Simulation summary

Boltzmann equation in the hybrid HSE06 run on trigonal PbGe2O6 (space group P-31m, no. 162), temperature: 300 finished: mean lattice thermal conductivity at 300 K by the Boltzmann equation in HSE06 = 19.42 W/(m K), lattice thermal conductivity in its worst direction at 300 K by the Boltzmann equation in HSE06 = 18.71 W/(m K), ratio of the best direction's lattice thermal conductivity to the worst's at 300 K by the Boltzmann equation in HSE06 = 1.06, mean width of the phonons, as a share of their frequency, at 300 K by the Boltzmann equation in HSE06 = 1.02 %
r²SCAN run on MnRh4In3 (space group Im-3m) finished: largest atomic moment = 4.16 μB, magnetisation = 0.00 T, size of the spin polarisation at Fermi level = 0.00 %, lead of parallel spins over the best other order = -10 meV per magnetic atom
r²SCAN run on NaYS2 (space group R-3m) finished: electronic permittivity by r2SCAN = 4.75
r2SCAN, quasi-harmonic to first order run on orthorhombic Sc2Si (space group Pnma, no. 62) finished: mean linear thermal expansion at 300 K by r2SCAN = 10.0 10⁻⁶/K, mean linear thermal expansion from 300 to 1000 K by r2SCAN = 10.7 10⁻⁶/K, mean Grüneisen parameter at 300 K by r2SCAN = 1.32, thermal pressure coefficient at 300 K by r2SCAN = 2.49 MPa/K
r²SCAN run on monoclinic Ca2Pd2In (space group C2/c, no. 15), (110) face finished: work function = 2.56 eV
r²SCAN run on Li2CaSiO4 (space group I-42m) finished: lattice thermal conductivity along a at 300 K by the Boltzmann equation in r2SCAN = 8.87 W/(m K), lattice thermal conductivity along b at 300 K by the Boltzmann equation in r2SCAN = 8.87 W/(m K), lattice thermal conductivity along c at 300 K by the Boltzmann equation in r2SCAN = 5.86 W/(m K), free path beyond which half of the heat is carried at 300 K by the Boltzmann equation in r2SCAN = 21.4 nm, mean lattice thermal conductivity with one isotope of each element at 300 K by the Boltzmann equation in r2SCAN = 8.01 W/(m K), share of the heat-carrying phonons' scattering that is by four-phonon collisions at 300 K by the Boltzmann equation in r2SCAN = 12.0 %
GGA-PBEsol run on tetragonal La2Pd2In (space group P4/mbm, no. 127) finished: resistivity at 300 K of a square wire 8 nm wide = 63.2 μΩ cm
PBEsol, with HSE06's band energies run on monoclinic Be2Si2As3P (space group C2, no. 5) finished: momentum relaxation time of holes = 150 fs, hole mobility from full matrix elements, along the best axis = 850 cm²/(V s), size of the Seebeck coefficient with 10¹⁸ holes per cm³, by that model = 380 μV/K, holes' density-of-states mass on HSE06's bands = 0.54 mₑ, weighted electron mobility, the mobility times the density-of-states mass to the power 3/2 = 200 cm²/(V s), weighted hole mobility, the mobility times the density-of-states mass to the power 3/2 = 250 cm²/(V s)
r2SCAN+U run on Cu2Al6O5(BO3)4 (space group Cm) finished: bulk modulus = 136 GPa
r²SCAN run on AuCu3-type YbTl3 finished: bulk modulus = 40 GPa
phonons at Γ and the response to a field (r2SCAN+rVV10) run on orthorhombic Cd3BeS4 (space group Pmn21, no. 31), temperature: 900, bands: hse06, carriers: holes, doping: 19 finished: static permittivity, as AMSET was given it = 8.7, polar phonon's effective energy = 38 meV
r2SCAN+rVV10 run on orthorhombic K2Pd2Sn (space group Immm, no. 71) finished: bulk modulus = 39 GPa